Computed values

We ran RPBE ΔSCF on r2SCAN+rVV10 geometries on a surface Ru atom (bonded to 6 Al and 4 Ru, and to N of the adsorbate; 0.2 Å above the adsorbate-free surface's top heavy atom) beside reacted SiMe3(NHSiMe3) (split into C5H16NSi2 (on Ru) and CH3 (on Ru)) on clean (110)-oriented RuAl surface (coverage 1.00 × 10¹⁴ cm⁻²) (remark: its lab check passed, but had no case like this; other products may be lower) and found that its ΔBE(Ru 3d5/2) vs. the substrate peak is 0.22 eV.
We ran HSE06 ΔSCF on r2SCAN+rVV10 geometries on a Ru atom (in C2HO3Ru; bonded to 2 C and O, and to 2 O of the surface) of the adsorbed product of the step O-Ru(C5H5)(CO)2* + H2O → O-Ru(OH)(CO)2* + CpH (earlier: RuCpEt(CO)2 binds at O-H and loses Et as C2H6) on hydroxylated α-cristobalite SiO$_{2}$(101) (single silanols, 4.9 OH/nm²) (coverage 0.61 × 10¹⁴ cm⁻²) (remark: not checked against measurements; the product may have lower forms; less sure for a transition metal in a compound) and found that its core-level Ru 3d5/2 binding-energy shift (relative to Ru bonded to 8 C in gaseous RuCpEt(CO)2) is 2.40 eV.